DFT results

Q: What does r²SCAN+rVV10 give for Nb(110) + 9.8 S/nm² (adsorbed on the bare surface) (0.92 nm² cell) (remark: a rebuilt layer, which a real surface needn't reach; from a provisional projection)?
A: The ICOHP_avg,before of retained Nb–Nb back bonds for surface Nb that ends up bonded to 3 added S is -2.13 eV and the final-state average ICOHP of the unbroken back bonds to Nb of surface Nb atoms having 3 added S neighbors is -1.73 eV.